Computed values

ZnIn2SnAs4 (I-42m), (102) surface by RPBE (remark: on (102), C nearest to Sn, O to As and In) → energy of CO2's fragments side by side in RPBE 1.70 eV
Ga2GeTe (I-42d), (102) surface by RPBE (remark: on (102), C nearest to Ga, O to Ga and Ge) → energy of CO2's fragments side by side in RPBE 0.76 eV
SrInBi₂(1 0 1) (P4/nmm) by RPBE (remark: on (101), C next to Sr, O to In and Sr) → energy of CO2's fragments side by side in RPBE 0.55 eV
ErAu₂(1 1 0) (I4/mmm) by RPBE (remark: on (110), C next to Er, O to Au and Er) → energy of CO2's fragments side by side in RPBE 0.84 eV
tetragonal tungsten silicide(1 1 0) by RPBE (remark: on (110), C next to W, O to Si and W) → energy of CO2's fragments side by side in RPBE -1.68 eV
InAs (indium(III) arsenide), (1 1 0) surface plane by RPBE (remark: on (110), C nearest to In, O to As and In) → energy of CO2's fragments side by side in RPBE 1.85 eV
Nb6Ni7 (R-3m), (0001) surface by RPBE (remark: on the NbNi side of (0001), next to Nb and Ni) → energy of CO2's fragments side by side in RPBE -2.95 eV
InGaBi₂(1 0 2) (I4̄2d) by RPBE (remark: on (102), C nearest to Ga, O to Bi and Ga) → energy of CO2's fragments side by side in RPBE 1.36 eV
ScIn₂Sn(1 1 1) (P4/mmm) by RPBE (remark: on (111), C nearest to In, O to In and Sc) → energy of CO2's fragments side by side in RPBE 0.10 eV
BaYCuS₃(0 1 0) (Cmcm) by RPBE (remark: on (010), C nearest to Ba, O to Ba and S) → energy of CO2's fragments side by side in RPBE 1.93 eV
Y₂GaAs(0 1 0) (Cmcm) by RPBE (remark: on the Y side of (010), C next to Y, O to Ga and Y) → energy of CO2's fragments side by side in RPBE -1.82 eV
Cd₂PbAs₄(0 0 1) (Pnma) by RPBE (remark: on (001), C nearest to Cd, O to As and Cd) → energy of CO2's fragments side by side in RPBE 1.75 eV
Ga₃Ge(2 1 1) (Fm3̄m) by RPBE (remark: on (211), nearest to Ga) → energy of CO2's fragments side by side in RPBE 0.83 eV
Cd₂GeP₄(0 0 1) (Pnma) by RPBE (remark: on (001), C nearest to Cd, O to Cd and P) → energy of CO2's fragments side by side in RPBE 1.35 eV
Lu₂CoGa₃(011̄1) (P3̄m1) by RPBE (remark: on (01−11), next to Co and Lu) → energy of CO2's fragments side by side in RPBE -2.07 eV
Cu₃AsSe₂S₂(1 0 1) (C2) by RPBE (remark: on (101), C next to Se, O to As and Cu) → energy of CO2's fragments side by side in RPBE 1.87 eV